{"formula": "Sc6SiAs2Se3", "sg": "C2/m", "case": "neutral As-site vacancy (V_As), 36-atom supercell", "xc": "DFT (r2SCAN)", "density of states within about 0.4 eV of the Fermi energy [states/eV per atom]": 0.375}
{"formula": "Sr8Sb5Te", "sg": "I-4", "xc": "DFT (LDA)", "density of states within about 0.4 eV of the Fermi energy [states/eV per atom]": 0.576}
{"formula": "HfW2TiO8", "sg": "Imm2", "case": "neutral W vacancy (site 1 of 2), 36-atom cell", "xc": "DFT (r2SCAN)", "density of states within about 0.4 eV of the Fermi energy [states/eV per atom]": 0.324}
{"formula": "Pt4Zn2SiGe", "sg": "Pm", "xc": "DFT (r2SCAN)", "density of states within about 0.4 eV of the Fermi energy [states/eV per atom]": 0.293, "mixing energy relative to Pt2ZnSi and Pt2ZnGe in the P21/m structure [meV/atom]": 11.01}
{"formula": "Pd", "sg": "Fm-3m", "case": "substitutional As dopant (As_Pd), 1-in-27 replacement", "xc": "DFT (LDA)", "density of states within about 0.4 eV of the Fermi energy [states/eV per atom]": 1.561}
{"formula": "W3Ta5", "sg": "R32", "xc": "revTPSS", "density of states within about 0.4 eV of the Fermi energy [states/eV per atom]": 0.978}
{"formula": "AlCu5Pt6", "sg": "C2/m", "xc": "WC", "density of states within about 0.4 eV of the Fermi energy [states/eV per atom]": 0.649}
{"formula": "ordered YTe0.5S0.5", "sg": "R3m", "case": "Se substitutional on Te (Se_Te), 1-in-13 replacement", "xc": "DFT (r2SCAN)", "remark": "doubtful: the average over energy may be far from the value at the Fermi level itself, and can even change the other way", "density of states within about 0.4 eV of the Fermi energy [states/eV per atom]": 0.289}
{"formula": "PbRuLaSi", "sg": "P21/m", "xc": "r2SCAN+rVV10", "density of states within about 0.4 eV of the Fermi energy [states/eV per atom]": 0.413}
{"formula": "Al5Ag", "sg": "P3m1", "case": "neutral Al-site vacancy (V_Al) (site 2 of 10), 48-atom supercell", "xc": "MS1", "density of states within about 0.4 eV of the Fermi energy [states/eV per atom]": 0.361}
{"formula": "Ti2Al2Hf2C5", "sg": "R-3m", "xc": "DFT (LDA)", "density of states within about 0.4 eV of the Fermi energy [states/eV per atom]": 0.266}
{"formula": "CsCuAs", "sg": "C2/m", "case": "neutral Cu-on-As antisite, 36-atom cell", "xc": "DFT (LDA)", "density of states within about 0.4 eV of the Fermi energy [states/eV per atom]": 0.608}
{"formula": "MoNb2TaC2", "sg": "P3m1", "case": "N substitutional on C (N_C) (next to 6 Nb), 1-in-8 replacement", "xc": "r2SCAN+SOC", "density of states within about 0.4 eV of the Fermi energy [states/eV per atom]": 0.374}
{"formula": "Al5PtWNb", "sg": "Pmm2", "xc": "DFT-PBEsol", "density of states within about 0.4 eV of the Fermi energy [states/eV per atom]": 0.438}
{"formula": "TaHf4SSe9", "sg": "P1", "case": "neutral Se-site vacancy (V_Se) (site 9 of 9), 30-atom supercell", "xc": "DFT (r2SCAN)", "density of states within about 0.4 eV of the Fermi energy [states/eV per atom]": 0.215}
{"formula": "alpha-Ta2C", "sg": "P-3m1", "case": "Na substituting for Ta, 1 in 18", "xc": "DFT-PBEsol", "density of states within about 0.4 eV of the Fermi energy [states/eV per atom]": 0.391}
{"formula": "Al3Ru2", "sg": "I4/mmm", "case": "Au substitutional on Al (Au_Al) (next to 6 Al and 8 Ru), 1-in-15 replacement", "xc": "optB88-vdW", "density of states within about 0.4 eV of the Fermi energy [states/eV per atom]": 0.296}
{"formula": "SnAg2SbTe4", "sg": "P2/m", "case": "neutral Te-on-Sb antisite defect (Te_Sb), 32-atom supercell", "xc": "DFT-PBEsol", "density of states within about 0.4 eV of the Fermi energy [states/eV per atom]": 0.339}
{"formula": "Sc3ZrN4", "sg": "Pm-3m", "case": "neutral N-site vacancy (V_N) (next to 4 Sc and 2 Zr), 32-atom supercell", "xc": "rev-vdW-DF2", "density of states within about 0.4 eV of the Fermi energy [states/eV per atom]": 0.168}
{"formula": "Sn2Pd3Mg2", "sg": "R3m", "case": "Ag substitutional on Pd (Ag_Pd) (site 2 of 3), 1-in-12 replacement", "xc": "SG4", "density of states within about 0.4 eV of the Fermi energy [states/eV per atom]": 0.380}
{"formula": "Sn2InMg9", "sg": "P4/mmm", "xc": "AM05", "remark": "doubtful", "density of states within about 0.4 eV of the Fermi energy [states/eV per atom]": 0.358}
{"formula": "LaIr2SnGe", "sg": "Cmme", "case": "Pt substituting for Ir (5-fold site), 1 in 12", "xc": "vdW-DF-cx", "density of states within about 0.4 eV of the Fermi energy [states/eV per atom]": 0.554}
{"formula": "L21 AlRu2Nb", "xc": "DFT (r2SCAN)", "density of states within about 0.4 eV of the Fermi energy [states/eV per atom]": 0.074}
{"formula": "NiAs-type AlAs", "sg": "P63/mmc", "case": "Cu substitutional on Al (Cu_Al), 5.56% Cu-doped", "xc": "DFT (LDA)", "density of states within about 0.4 eV of the Fermi energy [states/eV per atom]": 0.284}
{"formula": "Ir6Hf5Mg", "sg": "C2/m", "xc": "DFT-PBEsol", "density of states within about 0.4 eV of the Fermi energy [states/eV per atom]": 0.565}
{"formula": "Zr3Co2In3", "sg": "P31m", "case": "neutral Zr-on-Co antisite, 24-atom cell", "xc": "DFT (r2SCAN)", "density of states within about 0.4 eV of the Fermi energy [states/eV per atom]": 0.662}
{"formula": "Ga2InPd8", "sg": "Immm", "case": "Au substitutional on Pd (Au_Pd) (next to 2 Ga, 2 In and 7 Pd), 1-in-24 replacement", "xc": "r2SCAN+rVV10", "density of states within about 0.4 eV of the Fermi energy [states/eV per atom]": 0.353}
{"formula": "tetragonal YSi2", "case": "Pb substitutional on Si (Pb_Si), 1-in-20 replacement", "xc": "DFT-PBEsol", "density of states within about 0.4 eV of the Fermi energy [states/eV per atom]": 0.398}
{"formula": "Al3IrRu2Sc3", "sg": "P-62m", "case": "neutral Ru-site vacancy (V_Ru), 27-atom supercell", "xc": "DFT (LDA)", "density of states within about 0.4 eV of the Fermi energy [states/eV per atom]": 0.691}
{"formula": "Ge2Si5C", "sg": "Cm", "xc": "DFT (r2SCAN)", "density of states within about 0.4 eV of the Fermi energy [states/eV per atom]": 0.055}
{"formula": "Mn2Co5Ni", "sg": "Cmmm", "case": "Fe substituting for Mn, 1 in 8", "xc": "DFT-PBEsol", "density of states within about 0.4 eV of the Fermi energy [states/eV per atom]": 1.492, "spin polarisation in the vicinity of the Fermi level [%]": 35.64, "total spin magnetic moment of the cell [μ_B]": 20.66, "maximum local spin moment [μ_B]": 2.432}
{"formula": "NiRh3Ca2", "sg": "R-3m", "xc": "AM05", "density of states within about 0.4 eV of the Fermi energy [states/eV per atom]": 0.967}